First-principles data

Sn$_{2}$CSi (R3m, rhombohedral) was studied in optB86b-vdW (remark: doubtful), where its near-Fermi-level density of states (DOS, window half-width ≈ 0.2 eV) equals 0.376 states/eV per atom. FeGaSi (F$\bar{4}$3m, cubic) was studied in DFT-HSE06 (remark: doubtful: a missing or small moment may come from starting with too little spin, or none), where its near-Fermi-level density of states (DOS, window half-width ≈ 0.2 eV) equals 0.633 states/eV per atom and its Fermi velocity averaged over the Fermi surface equals 5.659 10⁵ m/s. Within r2SCAN+rVV10, Pd$_{7}$Li (Fm$\bar{3}$m, cubic) (with the lattice vectors of Pd$_{7}$Ni) is found to have a near-Fermi-level density of states (DOS, window half-width ≈ 0.2 eV) of 1.403 states/eV per atom. Within revTPSS, TiMoCN (P$\bar{3}$m1, trigonal) is found to have a near-Fermi-level density of states (DOS, window half-width ≈ 0.2 eV) of 0.557 states/eV per atom. Fe3Pt3Sb2As (P-6) was studied in r2SCAN+rVV10, where its near-Fermi-level density of states (DOS, window half-width ≈ 0.2 eV) equals 0.629 states/eV per atom, its near-E$_{F}$ spin polarization equals -38.36 % and its highest spin moment of any atom equals 2.974 μ_B. PdSi2 (Fm-3m) (on the lattice of PdAl2) was studied in LAK, where its near-Fermi-level density of states (DOS, window half-width ≈ 0.2 eV) equals 0.309 states/eV per atom and its Fermi velocity averaged over the Fermi surface equals 8.537 10⁵ m/s. Within DFT-HSE06, Nb$_{2}$WTiC$_{4}$ (Cm, monoclinic) is found to have a near-Fermi-level density of states (DOS, window half-width ≈ 0.2 eV) of 0.350 states/eV per atom. delta-AuSn was studied in DFT-PBEsol, where its near-Fermi-level density of states (DOS, window half-width ≈ 0.2 eV) equals 0.321 states/eV per atom, its Fermi velocity averaged over the Fermi surface equals 11.41 10⁵ m/s, its isotropically averaged Drude plasma energy equals 7.335 eV, its intraband plasma frequency ω$_{p}$ (E ∥ ab) equals 7.557 eV, its ω$_{p}$ ∥ c equals 6.869 eV and its (ρλ)_avg over directions equals 11.00 10⁻¹⁶ Ω m².